{"compound": "(0001) face of ruthenium with 25% of its hcp hollows filled by oxygen in a 2×2 superstructure", "system": "surface O atom (bonded to Ru, and to C of the adsorbate; 1.0 Å above the adsorbate-free surface's top heavy atom) beside reacted hexafluorobutadiene (split into F (on Ru) and C4F5 (on O and Ru)), adsorbate coverage of 0.99 per nm²", "method": "r2SCAN+rVV10", "remark": "other products may be lower", "internuclear distance of the oxygen-ruthenium bond [Å]": 2.20, "substrate–adsorbate bond distance d(O–C) [Å]": 1.22}